Computed values

Calculations on Pb3GeTe8 (P422) with HSE06 hybrid DFT (remark: doubtful: the cell and its end members may not have kept one structure) yield an enthalpy of mixing ΔH_mix from the I4/mcm end members PbTe2 and GeTe2 of 8.048 meV/atom.

With HSE06 hybrid DFT, we obtain for PbGe3Te8 (P422) (remark: doubtful: the cell and its end members may not have kept one structure) an enthalpy of mixing ΔH_mix from the I4/mcm end members PbTe2 and GeTe2 of 9.361 meV/atom.

With HSE06 hybrid DFT, we obtain for PbGeTe4 (I422) (remark: doubtful: the cell and its end members may not have kept one structure) an enthalpy of mixing ΔH_mix from the I4/mcm end members PbTe2 and GeTe2 of 32.25 meV/atom.